- monoclinic HfO2 in P21/c, C on O's site next to F on O's site: HSE06 (remark: C_O–F_O(+7) has rearranged away from the named sites; C_O–F_O(+7) may not be converged; shallow levels aren't counted) highest stable charge 7 e